First-principles data

Ni₃SbSn₂ (space group P6/mmm) by SevenNet-l3i5 (machine-learned potential) => enthalpy of formation -0.19 eV atom⁻¹
Ca₂MgSnN (space group P4/mmm) by AM05 (remark: doubtful: it includes the strain energy of another functional's geometry) => enthalpy of formation -0.70 eV atom⁻¹
CuHf₂Sb₃ (space group P4̄m2) by PET-OMat-S (machine-learned potential) => enthalpy of formation -0.33 eV atom⁻¹
Tl₃ClBr₂ (space group P3̄m1) by PBEsol+SOC => enthalpy of formation -0.84 eV atom⁻¹
L21 MnFe₂Ga (space group Fm3̄m) by LAK (remark: not the ground state) => enthalpy of formation 0.14 eV atom⁻¹
Sn₃S₄Se₂ (space group C2/m) by SG4 (remark: doubtful: it includes the strain energy of another functional's geometry) => enthalpy of formation -0.40 eV atom⁻¹
Sn₂HfF₈ (space group C2/m) by DFT (LDA) => enthalpy of formation -3.16 eV atom⁻¹
MgHg₃O₄ (space group Cmmm) by DFT (LDA) (remark: doubtful: it includes the strain energy of another functional's geometry) => enthalpy of formation -1.03 eV atom⁻¹